Calculated properties

Formula, Symmetry, Method, ΔEf [eV/atom]
Tl2SrUF8, No. 47, r²SCAN+U, -3.38
PdPt2Sn4, No. 12, DFT (r2SCAN), -0.47
C8H5ClN2O, P21/c, r²SCAN+rVV10, -0.14
EuPdTeO6, No. 149, DFT (r2SCAN), -1.57
TiPd2, No. 71, DFT (r2SCAN), -0.65
IrOCl3, No. 136, r²SCAN+rVV10, -0.65
FePt5, No. 189, DFT (r2SCAN), -0.14
Hg3HfSe2F6, No. 164, DFT (r2SCAN), -2.31